Calculated properties

Task: estimate the optB88-vdW//r2SCAN+rVV10 result for the reaction [C6H4N3]* + MoCl5 → Cl* + [C6H4N3]MoCl4 at a full inhibitor layer of benzotriazole (bound by benzotriazole + OH* → C6H4N3* + H2O; 3.6 per nm²) on non-crystalline Al2O3 with 7.2 surface OH groups per square nanometer (cell footprint 1.11 nm²) (remark: not checked against measurements; one patch of a glass that a learned potential made; the slab has a lower form).
Answer: reaction energy (from the separated reactants to the separated products) 0.80 eV

Q: What does rev-vdW-DF2//r2SCAN+rVV10 give for the reaction F* + aniline → NHPh* + HF on amorphous Si3N4 with 4.3 × 10¹⁴ F/cm² and 4.3 × 10¹⁴ NH/cm² (cell footprint 1.16 nm²) (remark: not checked against measurements; its edge-sharing tetrahedra may be unusually reactive; one patch of a glass that a learned potential made; the slab has a lower form)?
A: The reaction energy (from the separated reactants to the adsorbed products) is 0.51 eV, the reaction energy (from the separated reactants to the separated products) is 0.72 eV and the desorption energy of the gaseous product is 0.21 eV.